DFT results

PBEsol gives ScZr₄Cd intermetallic in Cmmm, no. 65 (in the ScZr₄In lattice) (remark: doubtful: the average over energy may be far from the value at the Fermi level itself, and can even change the other way) a DOS near E_F (about ±0.2 eV) of 1.290 states/eV per atom. rVV10 predicts that Si₂S₃ in R-3m, no. 166 has a DOS near E_F (about ±0.2 eV) of 0.247 states/eV per atom. SG4 gives calcium copper silicide (Ca₂Cu₃Si) in R-3m, no. 166 a DOS near E_F (about ±0.2 eV) of 0.444 states/eV per atom. optB88-vdW gives Sc₂HfCu intermetallic in P4/mmm, no. 123 a DOS near E_F (about ±0.2 eV) of 1.063 states/eV per atom and an average Fermi velocity of 2.691 10⁵ m/s.